Simulation summary

harmonic transition-state theory on rev-vdW-DF2 gives the surface step Mo(OH)* + H* → Mo* + H$_{2}$O* on a Mo(321) surface (remark: this method missed its lab check on barriers; the saddle is only one stage's, and another may be higher; DFT didn't follow the whole path) a log10(k$_{f}$/s⁻¹) at 200 °C, per site at unit coverages of -5.4, a log10(k$_{f}$/s⁻¹) at 300 °C, per site at unit coverages of -2.0, a log10(k$_{f}$/s⁻¹) at 400 °C, per site at unit coverages of 0.4 and a log10 of the site-normalized backward rate constant in s⁻¹ at unit coverages, 300 °C of 11.1.

PBEsol on r2SCAN geometries predicts that 1/2[110](001) slip in beryllium selenide (space group F$\bar{4}$3m, no. 216) (cut between adjacent atomic planes with a spacing of 1.29 Å) (remark: not checked against measurements) has an unstable stacking fault energy γ$_{usf}$ with in-plane relaxation also allowed of 2543 mJ/m².

DFT-PBEsol predicts that Ni migration by the interstitial mechanism in C (space group Fd-3m) (path: the lowest for long-range travel, charge 0) (remark: the same calculation in r2SCAN missed its lab check) has a minimum eigenvalue of ΔP$_{ij}$ = P$_{ij}$(saddle) − ⟨P$_{ij}$(ground state)⟩, averaged over orientations, P being the elastic dipole tensor (positive for expansion) of -17.6 eV, a middle eigenvalue of ΔP = P$_{saddle}$ − ⟨P$_{ground}$ state⟩, with ⟨ ⟩ the average over orientations (positive for lattice expansion) of -7.4 eV and a largest eigenvalue of ΔP$_{ij}$ = P$_{ij}$(saddle) − ⟨P$_{ij}$(ground state)⟩ averaged over orientations (positive for lattice expansion) of 13.2 eV.

DFT (r2SCAN) predicts that an O atom (neighbours Ga at 1.87 Å (which has 3 O), Ga at 1.89 Å (4 O), Ga at 1.91 Å (4 O); 3.02 Å from the defect) at an O vacancy (charge +1; the missing O was bonded to 1 In and 2 Ga; nearest metals Ga at 1.7 Å, In at 2.1 Å, Ga at 2.6 Å, Ga at 2.6 Å and Ga at 3.4 Å) in a-In–Ga–Zn–O with cation ratio In:Ga:Zn = 2:3:1 (remark: not checked against measurements; a learned potential made the glass; this form is never the stable one in HSE06) has a ¹⁷O a$_{iso}$ of -61.4 MHz, a ¹⁷O hyperfine coupling A$_{xx}$ (smallest-magnitude principal value) of -54.7 MHz, a principal ¹⁷O HFCC (middle in magnitude) of -55.1 MHz and a largest-magnitude principal value of the ¹⁷O hyperfine tensor of -74.6 MHz.

r2SCAN+rVV10 gives H2 adsorbed on methylated amorphous SiO2 (a model of SiOCH), with 2.8 Si-CH3 and 1.4 OH per nm², carrying the product of O-H* + Ru(PhEt)(Et-chd) → O-Ru(PhEt)(Et-chd·H)* (1.45 nm² cell) (remark: not checked against measurements; one patch of a glass that a learned potential made; the slab may have a lower form) an adsorption energy of the intact molecule, negative when bound of -0.05 eV.

PBE0-D3(BJ)//ωB97X-D3(BJ) gives the gas-phase dissociative ionization e⁻ + Ta(NtBu)(NEt2)3 → Ta(NEt2)3 + NtBu⁺ (rearranged) + 2 e⁻ (remark: not checked against measurements) a thermodynamic threshold (T = 0 K) of 12.14 eV.

r2SCAN-D4/SMD//B3LYP-D4 predicts that the aqueous cleavage of the Si-F bond of Si(OSiH3)3-F (a cluster model of fluorinated SiO2) by water (helped by F⁻) (3 further explicit waters, etchant at 1 mol/L, associative path) (remark: this method missed its lab check) has a Gibbs energy of activation at 25 °C taken as the largest increase from the reactants or any preceding minimum on or off the reaction path of 52.2 kJ mol⁻¹ and a log10(k$_{Eyring}$/s⁻¹) per bond at 25 °C with 1 mol/L etchant of 3.7.

ωB97X-D3(BJ) gives the product complex of the gas-phase ligand exchange TiBr4 + AlCl3 → TiBr3Cl + AlBrCl2 (singlet) a d(Al–Br) for the bond formed by the reaction of 2.24 Å and a bond order (Mayer) of the Al–Br bond formed on going from reactants to products of 1.23.